Simulation summary

crystal  space group  system  functional  volume [Å³ per atom]
ZrHf  P-6m2, no. 187  +2% biaxial strain in the (0001) plane  DFT-PBEsol  22.6
CuBa2HgO4  P4/mmm, no. 123  -  DFT-PBEsol  17.9